## orthorhombic B10 Ba2 Pt1 (Pbam), temperature: 300, bands: hse06, doping: 20
Boltzmann transport at a constant relaxation time (r²SCAN's bands fitted to HSE06's, with spin-orbit coupling) results
S (n-type, 10²⁰ cm⁻³, 300 K, constant τ): -80 μV K⁻¹
conductivity effective mass at an electron concentration of 10²⁰ cm⁻³ and 300 K: 0.33 m0
Fermi surface complexity factor at 300 K for an electron concentration of 10²⁰ cm⁻³: 2.5
doping-optimized n-type power factor at 300 K for a 10 fs scattering time: 5.5 μW/(cm K²)
n-type PF_max (best axis, 300 K, τ = 10 fs): 8.2 μW/(cm K²)
peak σS² along the most favorable axis relative to σS² along the least favorable axis at equal n-type doping (300 K): 4.0